{"formula": "trigonal KBa2BiI2", "sg": "P-3m1", "xc": "r2SCANh", "calculated direct gap Eg^dir [eV]": 1.94, "calculated band gap in the presence of spin-orbit coupling [eV]": 1.46, "crystal density [g/cc]": 4.61, "decomposition energy (negative if stable) [meV per atom]": 1}
{"formula": "monoclinic Mg2Ti7O15", "sg": "P21/m", "xc": "DFT-r2SCAN", "net spin moment [μ_B/atom]": 0.08}